{"compound": "pristine (001) facet of C54-type TiSi2", "system": "Si atom (bonded to 2 Cl, and to 2 Si and 2 Ti of the surface) of intact adsorbed SiCl2, surface concentration Γ = 0.64 nm⁻²", "method": "r2SCAN+rVV10", "remark": "the thin slab distorts; the surface is metastable, as it has a lower form; at best metastable, as a reacted form is lower", "d(Si–Cl) [angstrom]": 2.15, "silicon–silicon bond length to the surface [angstrom]": 2.24, "d(Si–Ti_surf) [angstrom]": 2.84, "perpendicular height above the outermost heavy atom of the adsorbate-free substrate [angstrom]": 1.5}